{"compound": "CaLaMgTaO6", "space_group": "No. 4", "method": "the study of doping limits (r2SCAN+rVV10, against HSE06's band edges)", "p-type doping limit above the valence-band top [eV]": 2.08, "n-type doping limit below the conduction-band bottom [eV]": 1.19}
{"compound": "FeAlO3", "space_group": "No. 148", "system": "ion: Cu, by: interstitial, directions: 1", "method": "a learned potential (on structures that it relaxed and DFT didn't)", "migration barrier for interstitial Cu along the easiest path, by a learned potential [eV]": 2.061}
{"compound": "BaNiF4", "space_group": "Cmc21", "method": "HSE06 (on a learned potential's structures, which DFT didn't relax again where its forces were small, with any size correction from that potential's own relaxations, and in HSE06's lattice)", "remark": "here with no correction for the supercell's size", "migration barrier for F by vacancies along the easiest path, by HSE06 [eV]": 0.289}
{"compound": "monoclinic barium bismuthate", "space_group": "No. 12", "method": "r2SCAN, with faces that a learned potential relaxed and DFT didn't", "formation energy of a 5 nm particle, from slabs that a learned potential relaxed and DFT didn't [eV per atom]": -1.894}
{"compound": "Bi2Se2S", "space_group": "No. 62", "method": "r2SCAN+rVV10", "bulk modulus [GPa]": 36}
{"compound": "monoclinic SrBiO3", "method": "DD-r2SCANH with spin-orbit coupling", "excess of the least direct gap over the band gap by DD-r2SCANH [eV]": 0.80}
{"compound": "Ba2Mg15Al2", "space_group": "No. 166", "method": "r2SCAN+rVV10", "density [g/cm³]": 2.40, "energy above competing phases [meV/atom]": 24, "cohesive energy [eV/atom]": 2.13, "states at Fermi level [per eV per atom]": 0.37}
{"compound": "PbZrO3", "space_group": "Pbam", "system": "interstitial Na", "method": "r2SCAN meta-GGA", "volume that one added Na atom takes up [Å³]": 30.9, "change of the cell's net moment with one Na atom added [μB]": 0.00}
{"compound": "TiPtAl", "space_group": "No. 194", "method": "r2SCAN meta-GGA", "formation energy [eV per atom]": -1.0}
{"compound": "Ca2SiB2O7", "space_group": "No. 113", "method": "HSE06 hybrid DFT", "calculated least direct gap [eV]": 7.86}
{"compound": "Ti5TaN6", "space_group": "C2/m", "system": "neutral N vacancy, N-rich", "method": "r2SCAN meta-GGA", "formation energy [eV]": 2.8}
{"compound": "Ga7OsTa8F48", "space_group": "No. 1", "method": "HSE06 hybrid DFT", "calculated least direct gap [eV]": 2.85}
{"compound": "HfOsSb", "space_group": "F-43m", "method": "r2SCAN meta-GGA", "formation energy [eV per atom]": -0.4}
{"compound": "IrCdIn", "space_group": "Pmmm", "system": "(110) surface", "method": "r2SCAN meta-GGA", "work function [eV]": 3.9}
{"compound": "CrHf7Zr8O32", "space_group": "I-42m", "method": "PBE0", "density [g/cm³]": 8.03, "energy above competing phases [meV/atom]": 57}
{"compound": "Zr4CuAl(2 1 1)", "space_group": "No. 97", "method": "r2SCAN meta-GGA", "remark": "on the ZrCu side of (211), next to Zr", "barrier to splitting adsorbed H2 in r2SCAN [eV]": 0.07, "transition-state energy for splitting H2 in r2SCAN [eV]": -0.32}
{"compound": "PbSb2O6-type SrSb2O6", "space_group": "P-31m", "method": "r2SCAN meta-GGA", "density [g/cm³]": 5.42, "energy above competing phases [meV/atom]": -104, "cohesive energy [eV/atom]": 4.74}
{"compound": "KMg3Al8", "space_group": "No. 156", "method": "r2SCAN meta-GGA", "volume [Å³ per atom]": 20}
{"compound": "magnesium metastannate (MgSnO3)", "space_group": "No. 63", "method": "r2SCAN meta-GGA", "magnetic moment [μB per atom]": 0.0}
{"compound": "Na3GeTaSi3O12", "space_group": "No. 9", "method": "HSE06 hybrid DFT", "calculated band gap [eV]": 5.7}
{"compound": "In16Ge15RuTe48", "space_group": "No. 157", "method": "r2SCAN+rVV10", "bulk modulus [GPa]": 27}
{"compound": "Zr2TcTl(1 1 0)", "space_group": "No. 225", "method": "r2SCAN meta-GGA", "work function [eV]": 4.2}
{"compound": "Cu3SiO4", "space_group": "No. 121", "method": "r2SCAN+U", "volume [Å³ per atom]": 11}
{"compound": "NdIO5", "space_group": "No. 15", "method": "HSE06 hybrid DFT", "remark": "4f levels left out", "calculated least direct gap [eV]": 3.37, "calculated band gap with spin-orbit coupling [eV]": 3.15}